formula & symmetry & functional & remark & ΔH$_f$ [eV atom⁻¹] & expt. \\
\hline
SbVSe4 & P-6m2 & PBE+D3(BJ) & - & -0.26 & - \\
NbSi$_6$C$_5$Ge$_2$ & R3m & SevenNet-0 (machine-learned potential) & doubtful: it includes the strain energy of another functional's geometry & 0.05 & - \\
ordered In$_{0.625}$Al$_{0.375}$N & P3m1 & MACE-MPA-0 (machine-learned potential) & - & -0.43 & - \\
ScAg$_2$Al & Fm$\bar{3}$m & DFT-LDA & doubtful: it includes the strain energy of another functional's geometry & -0.39 & - \\
Co$_3$Ni & P$\bar{6}$m2 & WC & doubtful: it includes the strain energy of another functional's geometry & 0.00 & - \\
ordered InCl$_{0.75}$Br$_{0.25}$ & P4/mmm & DFT (PBE) & doubtful: it includes the strain energy of another functional's geometry & -0.80 & - \\
Hg$_2$ZnS$_2$Se & I$\bar{4}$m2 & PBE+D3(BJ) & - & -0.41 & - \\
ZrSi$_7$C$_8$ & Pm & PET-OMAD-S+D3(BJ) (machine-learned potential) & - & -0.17 & - \\
HfSnS4 & P-4m2 & rSCAN & doubtful: it includes the strain energy of another functional's geometry & -0.91 & - \\
antimony trisulfide & Pnma & r²SCAN+D3(BJ) & doubtful: it includes the strain energy of another functional's geometry & -0.37 & formation enthalpy = -36 kcal/mol (298 K) \\
Na$_3$ScF$_2$I$_4$ & I4/mmm & WC & doubtful: it includes the strain energy of another functional's geometry & -1.93 & - \\
Ge3Si & P-6m2 & DFT-LDA & doubtful: it includes the strain energy of another functional's geometry & 0.03 & - \\